optB88-vdW//rev-vdW-DF2 gives the reaction MoCp(CO)2(NO)* → Mo(CO)2(NO)* + (Cp)* on Mo(110) precovered with 4.6 H per nm² (1.75 nm² of surface per periodic cell) (remark: the same calculation in rev-vdW-DF2 missed its lab check on clean surfaces' barriers; DFT didn't follow the whole path; the clean surface's value is doubtful) a coverage-induced shift of the transition-state energy from its clean-surface value, both relative to the gas phase of 0.15 eV. RPBE//rev-vdW-DF2 gives the dissociation step H$_2$(a) → 2 H(a) over Ru(10-15) with a Cp ligand density of 2.4 nm⁻² (1.69 nm² of surface per periodic cell) (remark: the search may have missed a lower arrangement of the layer; the clean surface's cell may differ in width) a coverage-induced shift of the transition-state energy from its clean-surface value, both relative to the gas phase of 0.06 eV.